Simulation summary

SrSnP(100) slab (#129), 10.8-Å-thick slab
functional: RPBE+D3
density of electronic states g(E) within roughly 0.2 eV on either side of the Fermi level: 0.332 states/eV per atom

Si9C (#44)
functional: DFT-PBEsol
density of electronic states g(E) within roughly 0.2 eV on either side of the Fermi level: 0.040 states/eV per atom
isotropic shear modulus μ (Hill approximation): 68.80 GPa
E_Hill: 169.1 GPa

L11 NiCu
functional: LDA (VWN)
remark: doubtful
density of electronic states g(E) within roughly 0.2 eV on either side of the Fermi level: 0.829 states/eV per atom
maximum spin magnetic moment on a single atom: 0.000 Bohr magnetons

rock-salt ScN (Fm-3m), (001) surface, 11.2 Å film
functional: DFT-PBEsol
density of electronic states g(E) within roughly 0.2 eV on either side of the Fermi level: 0.015 states/eV per atom